With r²SCAN, we obtain for an O atom (bonded to 3 Ga; to 1 In, 2 Ga and 1 Zn without the defect; 3.70 Å from the defect) at an O vacancy (charge +2; the missing O was bonded to 1 In, 1 Ga and 1 Zn; nearest metals Ga at 2.0 Å, Zn at 2.3 Å, In at 2.8 Å, Ga at 3.1 Å and Zn at 3.1 Å) in amorphous In-Ga-Zn oxide (In:Ga:Zn = 1:4:1) (remark: not checked against measurements; a learned potential made the glass; includes a lasting rearrangement of the glass; without the cell's charged background, about 0.2 eV higher per unit of positive charge; with the core hole its sign may differ) an O 1s BE shift (initial state only) vs. mean O BE of the defect-free film of 0.05 eV and an initial-state chemical shift of the O 1s XPS binding energy from the same atom's defect-free value of -0.06 eV.

With r²SCAN, we obtain for an O atom (neighbours Ga at 1.93 Å (which has 4 O), Ga at 1.95 Å (3 O), Zn at 2.01 Å (4 O), In at 2.55 Å (6 O); 3.16 Å from the defect) at interstitial H (charge -1; as H on metal; nearest metals Ga at 1.6 Å, Ga at 1.9 Å, Zn at 3.1 Å, In at 3.1 Å and Ga at 3.4 Å) in amorphous mixed oxide of indium, gallium and zinc in the atomic proportions 2:1:2 (remark: not checked against measurements; a learned potential made the glass; usually not the lowest form at this charge; includes a lasting rearrangement of the glass; without the cell's charged background, about 0.2 eV higher per unit of positive charge; with the core hole its sign may differ) an O 1s BE shift (initial state only) vs. mean O BE of the defect-free film of 0.83 eV and an initial-state chemical shift of the O 1s XPS binding energy from the same atom's defect-free value of 1.10 eV.

Calculations on an O atom (bonded to 1 In and 2 Ga; 1.53 Å from the defect) at an O vacancy with one H 4.4 Å away (charge +1; as H on metal; the missing O was bonded to 1 In and 2 Ga; the metals nearest to the vacant site are Ga at 2.1 Å, Ga at 2.5 Å, In at 2.7 Å, In at 3.1 Å and Ga at 3.2 Å) in a-InGaO (In:Ga = 2:1) with r²SCAN (remark: not checked against measurements; a learned potential made the glass; without the cell's charged background, about 0.2 eV higher per unit of positive charge; with the core hole its sign may differ) yield an O 1s BE shift (initial state only) vs. mean O BE of the defect-free film of 0.17 eV and an initial-state chemical shift of the O 1s XPS binding energy from the same atom's defect-free value of 0.64 eV.

Calculations on an O atom (bonded to 3 Ga; 2.90 Å from the defect) at an O vacancy with one H 2.2 Å away (charge -1; as H on metal; the missing O was bonded to 2 Ga and 1 Zn; the metals nearest to the vacant site are Ga at 1.4 Å, Ga at 1.6 Å, Zn at 2.4 Å, Ga at 2.7 Å and Zn at 3.1 Å) in a-GaZnO (Ga:Zn = 5:1) with r²SCAN (remark: not checked against measurements; a learned potential made the glass; metals trap two of the electrons; without the cell's charged background, about 0.2 eV higher per unit of positive charge; with the core hole its sign may differ) yield an O 1s BE shift (initial state only) vs. mean O BE of the defect-free film of 0.12 eV and an initial-state chemical shift of the O 1s XPS binding energy from the same atom's defect-free value of 0.01 eV.

Calculations on an O atom (bonded to 3 In and 1 Zn; 3.80 Å from the defect) at an O vacancy (charge +2; the missing O was bonded to 1 In and 2 Zn; nearest metals Zn at 2.0 Å, Zn at 2.1 Å, In at 2.3 Å, Zn at 3.2 Å and In at 3.6 Å) in a-InZnO (In:Zn = 5:1) with r²SCAN (remark: not checked against measurements; a learned potential made the glass; without the cell's charged background, about 0.2 eV higher per unit of positive charge; with the core hole its sign may differ) yield an O 1s BE shift (initial state only) vs. mean O BE of the defect-free film of 0.45 eV and an initial-state chemical shift of the O 1s XPS binding energy from the same atom's defect-free value of 0.21 eV.

Calculations on an O atom (bonded to 1 In, 1 Ga and 1 Zn; 3.99 Å from the defect) at two interstitial H from a split H2 (charge 0; as one H on metal and a hydroxyl; the metals nearest to either H are Zn at 1.7 Å, Zn at 1.8 Å, Zn at 2.2 Å, In at 2.6 Å and In at 2.8 Å) in amorphous In-Ga-Zn oxide (In:Ga:Zn = 2:1:3) with r²SCAN (remark: not checked against measurements; a learned potential made the glass; with the core hole its sign may differ) yield an O 1s BE shift (initial state only) vs. mean O BE of the defect-free film of -0.23 eV and an initial-state chemical shift of the O 1s XPS binding energy from the same atom's defect-free value of 0.00 eV.

With r²SCAN, we obtain for an O atom (bonded to 1 In, 2 Ga and 1 Zn; 2.41 Å from the defect) at an O vacancy holding two H (charge 0; as two H on metals; the missing O was bonded to 1 In and 2 Ga; nearest metals Ga at 1.8 Å, In at 2.2 Å, Ga at 2.4 Å, Ga at 3.4 Å and Ga at 3.8 Å) in amorphous mixed oxide of indium, gallium and zinc in the atomic proportions 2:3:1 (remark: not checked against measurements; a learned potential made the glass; with the core hole its sign may differ) an O 1s BE shift (initial state only) vs. mean O BE of the defect-free film of 1.41 eV and an initial-state chemical shift of the O 1s XPS binding energy from the same atom's defect-free value of 0.32 eV.

Calculations on an O atom (bonded to 2 In and 2 Zn; 3.95 Å from the defect) at interstitial H (charge -1; as H on metal; nearest metals Zn at 1.8 Å, In at 1.9 Å, In at 2.3 Å, Zn at 2.8 Å and Zn at 3.2 Å) in a-InZnO (In:Zn = 1:2) with r²SCAN (remark: not checked against measurements; a learned potential made the glass; usually not the lowest form at this charge; includes a lasting rearrangement of the glass; without the cell's charged background, about 0.2 eV higher per unit of positive charge; with the core hole its sign may differ) yield an O 1s BE shift (initial state only) vs. mean O BE of the defect-free film of 0.26 eV and an initial-state chemical shift of the O 1s XPS binding energy from the same atom's defect-free value of -0.01 eV.